Within r2SCAN, w-aluminum nitride is found to have a computed E_g^dir of 4.848 eV. In experiments on AlN (P63mc), the band gap is 6.2 eV (wurtzite, 300 K, direct).

A two-dimensional (2D) nanosheet of beryllium chloride [P-3m1, trigonal] (1 monolayer) was studied in r²SCAN+D4, where its computed E_g^dir equals 7.000 eV.